First-principles data

mercury fluoride (Hg2F5) in P-1
functional: r2SCAN shifted to the HSE06 gap
index of refraction at 589 nm along a principal axis tilted 13° from b: 1.42
principal refractive index at 589 nm (axis inclined 51° to c): 1.98
n (λ = 589 nm, E at 30° to a): 3.23

Rb2RhTe3O12 in R-3m
functional: r2SCAN shifted to the HSE06 gap
refractive index at 589 nm (E ⊥ c): 1.88
real part of the refractive index for E ∥ c at 589 nm: 1.54